First-principles data

Hf1 N8 Si5 (#82), V_{Si}^{×} (site 2 of 2), 28-atom cell, from the pure elements
functional: PBEsol
remark: doubtful: the cell, or its vacuum, may be too small for this result
ΔE_f: 8.08 eV

Cd1 O2 Zn1 (#25), O_{i}^{×}, under +1% of biaxial strain in the (100) plane (on the ordered crystal's own axes), 32-atom cell, from the pure elements
functional: SevenNet-l3i5 (machine-learned potential)
ΔE_f: 1.24 eV